Computed values

DD-r2SCAN gives W on Hf's site next to interstitial H in monoclinic HfO2 (space group P21/c) (net spin 1 μB at charge 0 and 2 μB at charge -1) (remark: such barriers missed their lab check, and real ones can be far lower) a Marcus barrier for conduction-band electron capture by the 0 charge state of 0.01 eV.
DD-r2SCAN gives Al on Si's site next to Sn on Si's site in α-quartz SiO2 (space group P3221) (net spin 1 μB at charge 0 and 0 μB at charge -1) (remark: the pair isn't bound at some charges; such barriers missed their lab check, and real ones can be far lower) a non-radiative hole-capture barrier by Marcus theory, starting from charge state -1 of 0.52 eV.
HSE06 predicts that a Ca atom occupying an Al lattice site next to an Al vacancy defect in w-aluminum nitride (M_tot = 1 μ_B at q = -1, M_tot = 2 μ_B at q = -2, metastable state at q = -2) (remark: a lower electronic state was found; the pair isn't bound at some charges; such barriers missed their lab check, and real ones can be far lower) has a Marcus barrier for conduction-band electron capture by the -1 charge state of 0.01 eV and a non-radiative hole-capture barrier by Marcus theory, starting from charge state -2 of 1.78 eV.
HISS predicts that a substitutional As atom next to a substitutional Te atom in silicon-I (spin magnetic moments of 1 and 0 μB in charge states +2 and +1, respectively) (remark: it has rearranged away from the named sites; the pair isn't bound at some charges; other motions may carry the capture; one vibration describes it poorly; such barriers missed their lab check, and real ones can be far lower) has a Marcus barrier for conduction-band electron capture by the +2 charge state of 0.39 eV.
r²SCAN gives a Si antisite on the C site next to an interstitial F atom in 4H-silicon carbide (C k-site, spin moment 1 μB at q = +2, 0 μB at q = +1, not the ground-state structure at q = +1 but a metastable one) (remark: one charge is never the lowest (negative U); the carrier changes its orbital on the way; one charge would lose its carrier to a band; such barriers missed their lab check, and real ones can be far lower) a Marcus barrier for conduction-band electron capture by the +2 charge state of 1.77 eV, a classical hole capture barrier at charge +1 from the configuration coordinate diagram of 0.16 eV and a non-radiative hole-capture barrier by Marcus theory, starting from charge state +1 of 0.15 eV.
r²SCAN gives an Al atom occupying a Ga lattice site next to a N vacancy defect in wurtzite gallium(III) nitride (spin magnetic moments of 0 and 1 μB in charge states +3 and +2, respectively) (remark: one charge is never the lowest (negative U); the pair isn't bound at some charges; such barriers missed their lab check, and real ones can be far lower) a Marcus barrier for conduction-band electron capture by the +3 charge state of 0.59 eV, a classical hole capture barrier at charge +2 from the configuration coordinate diagram of 0.22 eV and a non-radiative hole-capture barrier by Marcus theory, starting from charge state +2 of 0.21 eV.
r²SCAN gives As on O's site in alpha-Al2O3 (space group R-3c) (net spin 0 μB at charge +3 and 1 μB at charge +2, in a metastable form at charge +3) (remark: it has rearranged away from the named sites; one charge is never the lowest (negative U); such barriers missed their lab check, and real ones can be far lower) a Marcus barrier for conduction-band electron capture by the +3 charge state of 1.20 eV, a classical hole capture barrier at charge +2 from the configuration coordinate diagram of 0.03 eV and a non-radiative hole-capture barrier by Marcus theory, starting from charge state +2 of 0.00 eV.
HISS gives P on O's site in β-Ga2O3 (space group C2/m) (on the O site with 4 Ga neighbours at a mean 2.01 Å, and after taking an electron on the O site with 3 Ga neighbours at a mean 1.87 Å, net spin 0 μB at charge +7 and 1 μB at charge +6) (remark: it has rearranged away from the named sites; the same atoms are lower as another defect; one charge is never the lowest (negative U); an unsure charge correction; one vibration describes it poorly; the host also self-traps holes; from an extrapolated curve; such barriers missed their lab check, and real ones can be far lower) a non-radiative hole-capture barrier by Marcus theory, starting from charge state +6 of 0.02 eV.
HISS predicts that an interstitial F atom in bixbyite indium sesquioxide (spin magnetic moments of 1 and 0 μB in charge states 0 and -1, respectively) (remark: one vibration describes it poorly; from an extrapolated curve; such barriers missed their lab check, and real ones can be far lower) has a Marcus barrier for conduction-band electron capture by the 0 charge state of 0.02 eV.